Simulation summary

[LAK on r2SCAN geometries] low-density a-InGaZnO4 (ρ = 4.75 g/cm³), Zn atom (bonded to 4 O; 3.18 Å from the defect) at an O vacancy holding one H (charge -1; as H on metal; the missing O was bonded to 1 Ga and 3 Zn; nearest metals Ga at 1.7 Å, Zn at 1.8 Å, Zn at 2.1 Å, Ga at 3.7 Å and In at 3.7 Å) (remark: such values missed their lab check; a learned potential made the glass; it may ionize in a larger cell; metals trap two of the electrons, and in HSE06 such forms are almost never as stable as charge +1): ⁶⁷Zn quadrupolar coupling constant C_Q = 28.4 MHz